- 4H-SiC, magnesium–scandium defect pair (Mg_Si–Sc_Si), 4H polytype, charge +1, spin 2, on the hexagonal site of Si and the quasi-cubic site of Si, about Cs symmetry, nucleus: C with 3 Si at 1.85 to 1.87 Å and 1 Mg at 2.12 Å, 5.84 Å from the atom with the most spin, mean of 2 alike: HSE06 hybrid DFT (remark: the ground state is unsure) ¹³C isotropic hyperfine parameter a_iso 10.1 MHz, ¹³C anisotropic hyperfine parameter b (A∥ = a + 2b) 11.4 MHz, atomic spin population (Voronoi partitioning) 0.490 electrons, integrated s spin density inside the atomic PAW sphere 0.015 electrons, integrated p spin density inside the atomic PAW sphere 0.269 electrons